[diffusion Monte Carlo on cohesion (with LDA's fixed nodes, against r2SCAN+rVV10)] magnesite (magnesium carbonate) in R-3c: correction by diffusion Monte Carlo to the cohesive energy = -0.19 eV per atom